Calculated properties

## monoclinic HfSi2 (hafnium disilicide) (space group C2/c, No. 15), lead-on-silicon substitution (Pb_Si) (next to 6 Hf and 2 Si), 1 out of 20
DFT (r2SCAN) results
density of states within about 0.4 eV of the Fermi level: 0.258 states/eV per atom

## monoclinic SrN (strontium mononitride) (space group C2/m, No. 12)
DFT (PBEsol) results
density of states within about 0.4 eV of the Fermi level: 0.477 states/eV per atom

## tetragonal Sc3Rh2Ag (space group P4/mmm, No. 123)
DFT (PBEsol) results
density of states within about 0.4 eV of the Fermi level: 0.630 states/eV per atom

## WCr3 (space group Fm-3m), neutral Cr vacancy (next to 8 Cr), 32-atom cell
DFT (r2SCAN) results
remark: doubtful: a missing or small moment may come from starting with too little spin, or none
density of states within about 0.4 eV of the Fermi level: 0.687 states/eV per atom

## La9ScSn2 (space group P4/mmm)
AM05 results
density of states within about 0.4 eV of the Fermi level: 1.362 states/eV per atom

## Ni5GeSi (space group P4/mmm), Sn substituting for Ge, 1 in 4
DFT (r2SCAN) results
density of states within about 0.4 eV of the Fermi level: 0.437 states/eV per atom

## LaRh2CoGa4 (space group R-3m), neutral Ga-on-La antisite, 32-atom cell
N12 results
density of states within about 0.4 eV of the Fermi level: 0.562 states/eV per atom

## monoclinic Na6CdGe2 (space group C2/m, No. 12), antimony-on-cadmium substitution (Sb_Cd), 1 out of 4
SG4 results
density of states within about 0.4 eV of the Fermi level: 0.297 states/eV per atom

## cubic VPd3 (space group Pm-3m, No. 221), silver-on-vanadium substitution (Ag_V), 1 out of 8
HISS results
remark: doubtful: the cells may be in different spin or electronic states, so their differences needn't come from the stated change
density of states within about 0.4 eV of the Fermi level: 0.491 states/eV per atom
spin polarisation near the Fermi level: -20.78 %
net spin moment of the cell: 18.25 μB

## Ga3AlN3As (space group Cm)
TPSS results
density of states within about 0.4 eV of the Fermi level: 0.062 states/eV per atom

## WC-type VN (space group P-6m2)
DFT (PBEsol) results
density of states within about 0.4 eV of the Fermi level: 0.239 states/eV per atom

## tetragonal TiRh2Sn (space group I4/mmm, No. 139), neutral tin on the titanium site (Sn_Ti), cell size N_atoms = 32
r²SCAN+SOC results
remark: doubtful: the average over energy may be far from the value at the Fermi level itself, and can even change the other way
density of states within about 0.4 eV of the Fermi level: 0.534 states/eV per atom

## orthorhombic Ca2CoCuN2 (space group Pmmm, No. 47)
DFT (PBEsol) results
density of states within about 0.4 eV of the Fermi level: 0.434 states/eV per atom
largest spin moment on one atom: 0.807 μB

## Ti4Cu3Al (space group P4mm), Mo substituting for Ti (site 2 of 4), 1 in 16
hybrid DFT (HSE06) results
density of states within about 0.4 eV of the Fermi level: 0.393 states/eV per atom

## triclinic Sn3Te2S2 (space group P-1, No. 2)
DFT (r2SCAN) results
density of states within about 0.4 eV of the Fermi level: 0.349 states/eV per atom

## Ca2Ag4Sn3Ge (space group Amm2)
MS-PBEl results
density of states within about 0.4 eV of the Fermi level: 0.355 states/eV per atom

## triclinic Ta2V2C3 (space group P-1, No. 2), hafnium-on-tantalum substitution (Hf_Ta), 1 out of 10
DFT (PBEsol) results
density of states within about 0.4 eV of the Fermi level: 0.488 states/eV per atom

## tetragonal CaMgLa2 (space group P4/mmm, No. 123), zirconium-on-calcium substitution (Zr_Ca), 1 out of 8
DFT (PBEsol) results
density of states within about 0.4 eV of the Fermi level: 1.262 states/eV per atom

## ZrAu6Ag (space group C2/m), neutral Au vacancy (next to 2 Ag, 8 Au and 2 Zr), 32-atom cell
DFT (LDA) results
density of states within about 0.4 eV of the Fermi level: 0.414 states/eV per atom

## Co2Al5 (space group P63/mmc), Mn substituting for Al (next to 6 Al and 6 Co), 1 in 20
HISS results
density of states within about 0.4 eV of the Fermi level: 0.192 states/eV per atom
spin polarisation near the Fermi level: -0.60 %
net spin moment of the cell: 6.281 μB
largest spin moment on one atom: 3.899 μB

## monoclinic CaPdAu (space group C2/m, No. 12), neutral vacant calcium site (Va_Ca), cell size N_atoms = 36
HISS results
density of states within about 0.4 eV of the Fermi level: 0.276 states/eV per atom

## rhombohedral Zn2Ga3Al6 (space group R-3m, No. 166)
TASK results
density of states within about 0.4 eV of the Fermi level: 0.300 states/eV per atom

## orthorhombic Y4ZnGa3 (space group Pmm2, No. 25), tin-on-gallium substitution (Sn_Ga) (site 3 of 3), 1 out of 12
r²SCAN+SOC results
density of states within about 0.4 eV of the Fermi level: 0.799 states/eV per atom

## monoclinic Sr4Cu4Si3Ge5 (space group Cm, No. 8)
hybrid DFT (HSE06) results
density of states within about 0.4 eV of the Fermi level: 0.259 states/eV per atom

## hexagonal AgIn (space group P6/mmm, No. 191), gold-on-silver substitution (Au_Ag), 1 out of 18
hybrid DFT (HSE06) results
density of states within about 0.4 eV of the Fermi level: 0.319 states/eV per atom

## trigonal In3Al5N6P2 (space group P3m1, No. 156)
optB88-vdW results
density of states within about 0.4 eV of the Fermi level: 0.061 states/eV per atom

## orthorhombic Ta2NbW3 (space group Cmmm, No. 65)
DFT (r2SCAN) results
density of states within about 0.4 eV of the Fermi level: 0.734 states/eV per atom

## orthorhombic Ti2Pd (space group Fmmm, No. 69)
DFT (PBEsol) results
density of states within about 0.4 eV of the Fermi level: 0.763 states/eV per atom

## Heusler FeCo2Ge (space group Fm-3m, No. 225), gallium-on-cobalt substitution (Ga_Co), 1 out of 16
DFT (r2SCAN) results
density of states within about 0.4 eV of the Fermi level: 0.390 states/eV per atom
spin polarisation near the Fermi level: -28.34 %
net spin moment of the cell: 47.95 μB
largest spin moment on one atom: 3.191 μB

## orthorhombic V3N5 (space group Cmcm, No. 63)
revTPSS results
density of states within about 0.4 eV of the Fermi level: 0.112 states/eV per atom

## AgCu5Zn4 (space group P4/mmm), Li substituting for Ag, 1 in 4
r²SCAN+D3(BJ)-ATM results
density of states within about 0.4 eV of the Fermi level: 0.252 states/eV per atom

## orthorhombic Sc2WBiO8 (space group Cmmm, No. 65), sulfur-on-oxygen substitution (S_O) (next to 2 Sc and 1 W), 1 out of 16
DFT (PBEsol) results
density of states within about 0.4 eV of the Fermi level: 0.261 states/eV per atom